At the DFT-r2SCAN level, Zn2SeS (R3m) (at 300 K) shows a median free path (heat carriers) of 240 nm, a median speed (heat carriers) of 2.6 km/s and a median lifetime (heat carriers) of 86 ps.
At the DFT-r2SCAN level, cubic HfFeIrAl (F-43m, No. 216) (at 300 K) shows a median free path (heat carriers) of 110 nm, a median speed (heat carriers) of 2.8 km/s and a median lifetime (heat carriers) of 38 ps.
According to r2SCAN+rVV10, tetragonal K$_{2}$CaMgSb$_{2}$ (P-4m2, No. 115) (at 300 K) has a median free path (heat carriers) of 23 nm, a median speed (heat carriers) of 2.0 km/s and a median lifetime (heat carriers) of 11 ps.
According to DFT-r2SCAN, orthorhombic Na$_{2}$ZnS$_{2}$ (Ibam, No. 72) (at 300 K) has a median free path (heat carriers) of 13 nm, a median speed (heat carriers) of 2.2 km/s and a median lifetime (heat carriers) of 5.2 ps.